Relaxed structures from a DFT study of Ga on Si's site near the interface of Si3N4 on the polar faces of Al0.25Ga0.75N

They can include metastable forms and reference structures, such as a clean host or a free molecule. Learned potentials proposed many of the starting structures, and made any amorphous part.

A periodic cell (Al40Ga111H42N292Si99, net moment 1 μB), relaxed in HSE06:
584
Lattice="11.0371 11.4701 0 -11.9201 11.4701 0 -0.3003 -0.2072 23.7841" pbc="T T T"
H -4.248 10.314 0.017
H 7.264 10.279 0.017
N 9.724 12.64 0.499
N -1.744 12.662 0.47
N -0.418 18.089 0.536
N -2.362 4.354 0.723
N 4.27 11.029 0.74
N -2.759 15.872 0.669
N -7.187 11.076 0.757
N -4.953 13.448 0.799
N 6.508 13.417 0.82
N 3.355 14.142 0.842
N -8.125 14.195 0.802
N 0.292 14.974 0.829
N -5.855 16.493 0.769
N 5.599 16.473 0.812
N 1.656 20.358 0.845
N -1.382 21.136 0.831
N 0.698 3.443 0.886
N -0.139 6.616 0.853
N -6.28 8.031 0.924
N 5.208 8.017 0.919
N 2.063 8.857 0.878
N -0.975 9.653 0.876
N -10.306 11.872 0.943
N -3.638 18.829 0.916
N 3.042 5.8 1.025
N -3.238 7.355 0.973
N -4.04 10.409 1.002
N 7.438 10.392 1.003
N 1.159 11.851 0.964
N 2.63 17.258 0.978
Ga -3.197 13.961 1.236
Al 9.219 10.947 1.324
Al -2.263 10.965 1.327
Ga 8.263 13.923 1.264
Ga -1.8 19.315 1.333
Al 0.368 1.637 1.384
Al 0.785 10.161 1.442
Ga -5.405 11.741 1.425
Ga 6.059 11.709 1.421
Ga 2.891 12.323 1.431
Ga -8.581 12.365 1.41
Al -0.058 13.131 1.355
Ga 5.209 14.631 1.415
Ga -6.269 14.651 1.391
Ga -0.978 16.329 1.391
Ga -4.103 17.032 1.443
Ga 1.326 18.51 1.381
Al 0.374 21.648 1.42
Ga 2.517 4.069 1.466
Ga -0.594 4.775 1.494
Ga -3.688 5.541 1.478
Al 4.721 6.251 1.473
Ga 1.713 7.022 1.462
Ga -1.452 7.88 1.504
Ga 6.956 8.608 1.548
Ga -7.609 9.333 1.489
Ga 3.855 9.298 1.495
Ga 2.118 15.542 1.461
Al 4.289 17.726 1.476
Ga -4.546 8.626 1.556
N -2.282 10.933 3.247
N 9.199 10.916 3.241
N -3.149 13.981 3.246
N 0.332 1.721 3.301
N -0.105 13.216 3.272
N 8.319 13.958 3.277
N -0.973 16.306 3.304
N -1.839 19.298 3.293
N 0.399 21.533 3.328
N 2.542 4.033 3.419
N -0.554 4.802 3.391
N -3.683 5.529 3.403
N 4.803 6.314 3.387
N 1.694 7.096 3.434
N -1.437 7.845 3.418
N -7.606 9.318 3.418
N 3.865 9.301 3.422
N 0.825 10.059 3.35
N 6.055 11.649 3.371
N -5.415 11.67 3.371
N -8.448 12.417 3.367
N 3.028 12.401 3.38
N -6.284 14.783 3.35
N 5.192 14.771 3.373
N 2.113 15.508 3.408
N -4.113 17.006 3.364
N 4.359 17.789 3.393
N 1.271 18.573 3.377
N -4.566 8.608 3.466
N 6.923 8.595 3.454
Al 3.015 5.807 3.931
Ga -10.248 11.899 3.921
Ga 1.221 11.903 3.917
Ga -1.846 12.709 3.941
Ga -4.943 13.478 3.921
Ga 6.526 13.457 3.935
Ga -2.733 15.749 3.947
Al 2.577 17.285 3.924
Ga -1.394 21.105 3.931
Ga 0.78 3.485 3.998
Ga -2.32 4.256 3.994
Ga -0.077 6.582 4.035
Ga -3.209 7.326 4.03
Al -6.295 8.072 4.024
Al 5.19 8.064 4.018
Al 2.109 8.842 4.019
Ga -0.966 9.655 3.977
Ga -4.053 10.428 3.978
Ga 7.428 10.416 3.972
Ga -7.157 11.138 4.03
Ga 4.319 11.122 4.038
Ga 9.629 12.688 3.957
Ga -8.04 14.212 3.987
Ga 3.436 14.203 3.992
Ga 0.342 14.979 3.964
Al -5.85 16.514 3.974
Al 5.615 16.507 3.991
Ga -0.494 18.068 3.992
Ga -3.609 18.8 3.978
Al 1.677 20.315 3.998
N 0.762 3.525 5.947
N -2.253 4.284 5.936
N 2.986 5.828 5.858
N -6.306 8.121 5.903
N 5.178 8.12 5.896
N 2.149 8.847 5.915
N -0.962 9.652 5.916
N -4.073 10.447 5.928
N 7.408 10.445 5.924
N -10.235 11.918 5.895
N 1.237 11.925 5.891
N -1.839 12.694 5.892
N 9.64 12.684 5.909
N -4.944 13.422 5.895
N 6.528 13.414 5.909
N -8.036 14.209 5.93
N 3.436 14.209 5.933
N 0.318 15.008 5.918
N -2.68 15.766 5.897
N -5.823 16.504 5.857
N 5.643 16.5 5.875
N 2.541 17.303 5.852
N -0.486 18.022 5.941
N -3.598 18.823 5.913
N 1.709 20.313 5.899
N -1.397 21.112 5.883
N -0.054 6.545 5.978
N -3.177 7.348 5.955
N -7.123 11.121 5.982
N 4.354 11.119 5.988
Ga 2.559 4.037 6.528
Al -0.513 4.784 6.541
Ga -3.631 5.542 6.522
Ga 4.762 6.309 6.512
Al 1.708 7.082 6.493
Ga -1.39 7.866 6.546
Ga -4.528 8.641 6.522
Ga 6.963 8.636 6.504
Al -7.599 9.359 6.526
Al 3.883 9.357 6.527
Ga -10.658 10.135 6.549
Ga 9.197 10.904 6.547
Al -5.387 11.679 6.53
Al 6.092 11.673 6.535
Ga -3.172 13.966 6.507
Ga 8.301 13.951 6.527
Ga -6.262 14.721 6.528
Ga 5.209 14.716 6.54
Ga 2.113 15.513 6.522
Al -0.949 16.266 6.521
Ga -4.058 17.022 6.496
Ga 4.314 17.782 6.523
Al 1.268 18.556 6.49
Ga -1.819 19.336 6.532
Ga 0.373 1.719 6.566
Ga 0.817 10.144 6.555
Ga -2.289 10.919 6.551
Ga -8.478 12.424 6.563
Ga 2.997 12.426 6.563
Ga -0.071 13.204 6.552
N -0.492 4.779 8.434
N 1.723 7.09 8.38
N 6.943 8.625 8.447
N -7.561 9.324 8.416
N 3.923 9.327 8.414
N -5.389 11.684 8.434
N 6.092 11.685 8.44
N -3.168 13.974 8.448
N -0.934 16.26 8.416
N -4.098 17.023 8.432
N 1.28 18.561 8.38
N 0.415 1.69 8.535
N -2.727 2.494 8.465
N 2.612 4.001 8.486
N -3.661 5.545 8.452
N -6.658 6.311 8.483
N 4.826 6.312 8.47
N -1.385 7.907 8.484
N -4.542 8.624 8.462
N -10.635 10.183 8.521
N 0.839 10.192 8.52
N -2.279 10.919 8.497
N 9.208 10.909 8.498
N -8.499 12.463 8.523
N 2.976 12.47 8.522
N -0.033 13.173 8.519
N -6.289 14.753 8.484
N 5.183 14.75 8.499
N 2.164 15.475 8.483
N -1.819 19.378 8.473
Ga -2.286 4.303 9.038
Ga -0.044 6.598 9.016
Ga -3.176 7.351 9.025
Al -6.262 8.085 9.037
Al 5.223 8.085 9.022
Ga -2.726 15.78 9.023
Al -5.817 16.501 9.047
Ga -0.483 18.072 9.022
Ga -3.609 18.829 9.013
Ga -1.394 1.231 9.113
Ga 0.844 3.506 9.13
Al -5.378 5.029 9.064
Ga 3.023 5.812 9.08
Ga -9.327 8.851 9.11
Ga 2.151 8.856 9.09
Ga -4.058 10.406 9.087
Ga 7.425 10.408 9.085
Ga -7.17 11.128 9.064
Ga 4.307 11.135 9.059
Ga -1.839 12.709 9.102
Ga -4.941 13.467 9.084
Ga 6.536 13.469 9.098
Al -8.018 14.219 9.092
Al 3.45 14.226 9.104
Ga 0.396 14.986 9.126
Ga 2.575 17.282 9.092
Ga -0.93 9.694 9.179
Al -10.201 11.915 9.166
Al 1.269 11.928 9.154
Ga -1.362 21.16 9.19
N -0.012 6.645 10.936
N -3.137 7.37 10.932
N -6.26 8.083 10.923
N 5.221 8.086 10.909
N -2.725 15.79 10.946
N -5.792 16.474 10.944
N -0.456 18.117 10.946
N -3.575 18.858 10.921
N -2.275 4.315 10.958
N -5.344 5.003 10.958
N 2.977 5.847 11.025
N -4.041 10.406 11.046
N 7.438 10.42 11.049
N -7.203 11.042 11.005
N 4.272 11.058 10.998
N -1.853 12.773 11.043
N -7.998 14.223 10.985
N 3.462 14.24 11.003
N 2.527 17.315 11.038
N -1.402 1.301 11.053
N 0.838 3.493 11.129
N -9.292 8.803 11.076
N 2.185 8.817 11.051
N -10.219 11.917 11.087
N 1.24 11.936 11.066
N -4.874 13.451 11.053
N 6.606 13.464 11.069
N 0.378 14.974 11.123
N -0.925 9.759 11.189
N -1.354 21.228 11.207
Ga -0.497 4.864 11.511
Ga -0.952 16.342 11.52
Al 0.366 1.703 11.64
Al -2.678 2.587 11.591
Ga -3.607 5.611 11.607
Ga -6.692 6.274 11.564
Ga 4.788 6.277 11.559
Al 1.678 7.083 11.639
Ga -1.381 7.904 11.581
Ga -4.487 8.592 11.571
Ga 6.989 8.605 11.556
Al -7.544 9.262 11.605
Al 3.934 9.276 11.565
Ga -5.443 11.635 11.581
Ga 6.03 11.652 11.581
Al -0.09 13.187 11.633
Al -3.131 14.055 11.569
Ga -6.24 14.697 11.618
Ga 5.228 14.705 11.628
Ga -4.058 17.096 11.572
Ga -1.817 19.375 11.598
Ga 2.637 4.054 11.747
Ga -2.344 11.033 11.744
Ga -8.431 12.433 11.699
Ga 3.027 12.44 11.7
Al 1.231 18.542 11.676
Ga 0.936 10.132 11.811
Ga 9.145 11.035 11.752
Ga 2.164 15.533 11.78
Ga -10.523 10.114 11.864
H 0.255 1.473 13.214
H -0.219 12.987 13.212
H -8.179 12.598 13.28
H 3.221 12.583 13.274
N -2.487 2.968 13.396
N -0.644 5.218 13.428
N -5.784 11.499 13.414
N 5.689 11.548 13.418
N -2.977 14.433 13.377
N -1.129 16.686 13.443
N -3.369 5.757 13.527
N -6.454 6.11 13.459
N 5.032 6.13 13.466
N 1.408 7.204 13.503
N -1.48 7.83 13.473
N -4.476 8.27 13.46
N 6.986 8.302 13.451
N 4.068 8.732 13.518
N -3.847 17.254 13.486
N -1.928 19.296 13.49
N 3.059 4.248 13.602
N -7.399 8.685 13.556
N 0.953 18.627 13.551
N 1.547 9.9 13.74
N -6.284 14.617 13.726
N 5.144 14.636 13.742
N 2.505 15.777 13.654
H 0.032 4.559 13.849
N -9.869 9.825 13.802
N -2.878 11.492 13.787
N 8.629 11.499 13.795
H -7.204 9.618 13.949
H 4.287 9.668 13.896
H -5.302 14.845 13.915
H 6.11 14.92 13.938
H -0.467 16.021 13.871
Si -2.769 16.054 13.92
Si -2.264 4.579 13.961
Si -3.059 7.406 14.014
Si -5.968 7.614 14.05
Si 5.496 7.646 14.029
Si -3.522 18.892 13.998
Si -0.196 6.863 14.06
Si -0.657 18.321 14.112
H 0.515 2.648 14.208
Si 2.371 8.429 14.234
Si -7.289 16.125 14.213
Si 4.103 16.142 14.225
H -2.133 11.01 14.347
H 9.36 10.993 14.346
H 0.004 14.156 14.304
Si 1.965 19.807 14.313
Si -6.263 12.825 14.443
Si -4.489 11.191 14.48
Si 7.005 11.238 14.456
Si 5.233 12.88 14.456
Si -3.063 13.207 14.553
Si 8.471 13.222 14.579
N 0.635 3.39 14.907
Si 2.255 3.885 15.034
Si 0.851 10.696 15.011
N 0.101 14.905 14.997
Si -10.534 10.591 15.104
N 6.881 12.891 15.146
Si 1.721 15.417 15.119
N -4.628 12.858 15.155
N 1.061 12.357 15.327
N -10.325 12.262 15.371
N -0.839 10.703 15.492
N -1.199 22.118 15.511
N -2.126 4.33 15.627
N -2.725 15.816 15.588
N -1.281 1.846 15.746
N -2.968 7.833 15.726
N -7.194 11.934 15.743
N 4.255 12.031 15.742
N -8.486 14.209 15.682
N 2.918 14.265 15.702
N -3.458 19.333 15.704
N -0.34 6.785 15.8
N -5.756 7.655 15.759
N 5.689 7.69 15.761
N -4.842 10.174 15.78
N 6.641 10.23 15.757
N -1.825 13.343 15.77
N 2.799 8.212 15.927
N -0.84 18.269 15.864
Si -0.724 3.45 16.015
N 2.09 5.33 16.048
N -8.631 8.04 16.001
Si -1.312 14.964 16.018
N -7.13 16.308 15.98
N 4.244 16.345 15.955
Si -0.03 0.795 16.124
Si -0.544 12.319 16.135
Si -8.813 12.631 16.105
Si 2.574 12.704 16.104
H -2.888 16.61 16.19
H -2.345 5.053 16.297
Si -4.4 8.578 16.291
Si 7.057 8.642 16.271
N 1.488 16.753 16.255
N 1.264 10.149 16.624
Si -1.62 7.524 16.745
Si 4.339 8.05 16.657
N -10.168 9.99 16.735
Si 5.354 10.983 16.727
Si -2.12 19.067 16.747
Si 0.637 5.756 16.828
Si -7.071 7.929 16.753
Si -6.161 10.858 16.767
Si 4.077 14.856 16.849
H -5.489 13.533 16.918
Si -7.362 14.805 16.853
Si 3.477 5.38 17
H 6.012 13.646 16.966
Si 0.034 17.239 17.009
Si -0.378 10.211 17.096
Si 2.978 16.898 17.064
Si -0.777 21.662 17.137
Si 2.578 9.436 17.256
N 4.305 9.697 17.261
N -0.037 4.201 17.369
N -7.204 9.582 17.376
Si -8.938 9.153 17.45
N -0.866 15.695 17.471
N -6.209 13.823 17.587
N 5.239 13.887 17.588
H -4.516 6.14 17.709
H -5.121 17.549 17.716
N -0.084 0.307 17.839
N -1.087 8.871 17.774
N -0.598 11.778 17.844
N -9.156 12.749 17.765
N 2.139 12.851 17.757
N -1.617 20.398 17.78
N 3.814 6.826 17.939
N -2.53 17.913 17.94
N 3.456 4.011 18.034
N -1.947 6.369 17.956
N -4.366 8.779 17.996
N 7.152 8.86 17.976
N -5.017 11.59 18.034
N 6.44 11.674 18.01
N 3.604 18.194 17.968
H -9.783 12.045 18.131
N 3.022 15.501 18.06
H 1.572 12.118 18.154
N 0.816 6.708 18.261
H -3.099 13.584 18.416
N 0.146 18.234 18.438
Si -3.436 5.891 18.697
Si -4.063 10.343 18.731
Si 7.43 10.463 18.698
Si -9.289 14.151 18.738
Si -3.987 17.463 18.657
Si 2.196 14.223 18.784
N -1.506 2.375 18.92
Si 2.276 7.29 18.901
N 2.233 9.011 18.926
Si -1.849 15.351 18.919
H -2.434 2.816 18.961
Si -0.274 3.595 18.99
Si -5.964 12.733 18.997
Si 5.487 12.815 19.007
N -2.266 13.658 18.995
Si -1.059 0.761 19.241
Si -0.707 6.397 19.151
N -9.345 8.838 19.188
N -3.571 15.894 19.202
Si -1.363 18.003 19.226
N -3.26 4.374 19.291
N 9.028 10.745 19.318
Si -1.542 12.125 19.288
N -2.434 10.597 19.354
N 1.1 2.691 19.508
Si 6.634 8.228 19.527
Si -1.267 9.225 19.482
Si -1.785 20.807 19.48
Si -4.927 8.118 19.553
Si 3.817 17.763 19.694
Si 4.462 6.399 19.833
N -6.918 11.462 19.814
N 4.554 11.455 19.771
N 0.807 14.5 19.809
Si 1.147 18.742 19.788
N -1.003 16.466 19.933
N -0.292 4.999 19.961
N 5.027 8.027 20.026
N 3.291 13.8 20.006
N -6.468 16.424 20.02
N -3.845 6.936 20.073
N -6.537 7.928 20.122
N 6.709 9.852 20.141
N -8.26 13.859 20.061
N 4.89 16.411 20.107
N 2.093 17.339 20.125
N -4.399 18.366 20.09
N 2.798 6.336 20.234
N -1.353 7.644 20.216
N -4.817 9.76 20.164
N -5.592 13.984 20.205
N -2.02 19.278 20.162
Si -4.462 4.087 20.336
Si 1.796 10.046 20.309
N 1.704 11.776 20.313
N 5.864 13.971 20.274
Si -4.811 15.51 20.303
N 0.076 9.804 20.423
Si -9.725 10.053 20.436
N -9.754 11.76 20.397
N -0.439 21.357 20.441
Si 0.67 16.134 20.468
Si 4.849 9.82 20.597
Si 3.326 12.223 20.625
Si -8.147 12.251 20.648
Si -7.079 14.886 20.586
Si 4.377 14.859 20.648
Si -6.655 9.743 20.656
Si 1.105 1.571 20.864
Si 0.69 13.051 20.887
N -0.492 0.896 21.042
Ga 1.242 5.607 20.997
H -0.275 10.611 20.953
N -0.917 12.364 20.996
H -0.797 22.176 20.953
Si -2.717 7.353 21.329
Si -3.21 18.868 21.321
N 3.184 9.86 21.422
N 0.243 18.836 21.408
H -0.298 19.699 21.363
N -8.289 9.874 21.519
H 0.273 8.315 21.646
N 0.352 7.32 21.828
Si -4.163 10.094 21.751
Si 7.285 10.132 21.765
N -3.534 11.759 21.986
N 7.926 11.771 22.025
N -4.577 15.784 22.033
N -4.235 4.288 22.101
N -3.153 8.782 22.125
N 8.2 8.764 22.166
N 5.545 10.17 22.22
N 0.319 16.289 22.183
N -2.382 17.504 22.209
N 1.646 2.414 22.296
N -2.088 5.997 22.35
N -5.904 10.168 22.253
H -4.347 12.294 22.305
H 7.117 12.321 22.327
N -7.85 12.436 22.33
N 3.593 12.381 22.315
N 3.997 15.102 22.31
N -7.429 15.166 22.251
Si -1.665 1.244 22.388
N -1.416 3.02 22.406
H 5.499 6.148 22.399
Si -2.102 12.714 22.369
N 1.202 13.741 22.387
N -1.818 14.494 22.367
H -6.102 6.126 22.465
Si -0.613 17.705 22.497
N 0.636 4.969 22.626
Si -2.623 4.342 22.725
Si -2.964 15.873 22.684
Si -7.403 10.845 22.79
Si 4.043 10.802 22.769
Si -6.154 16.217 22.806
Si 5.251 16.203 22.841
Si 0.313 3.368 22.928
Si -0.456 6.237 22.902
Si 2.946 13.848 22.904
Si -8.531 13.916 22.856
Si -0.084 14.805 22.888
H 1.82 8.618 23.643
H -1.362 9.365 23.642
H 1.426 20.137 23.609
H -1.73 20.919 23.593
H -3.521 7.258 23.743
H -6.548 7.859 23.689
H 4.939 7.855 23.685
H -3.99 18.782 23.691
